Computed values

| formula | symmetry | system | method | exfoliation energy in HSE06 without a dispersion term [meV/Å²] |
|---|---|---|---|---|
| tetragonal Bi₂OSe₂ | P4/nmm | scheme: MBD-FI, parts: layers | HSE06 without dispersion (on r2SCAN+D4's structures) | 10.0 |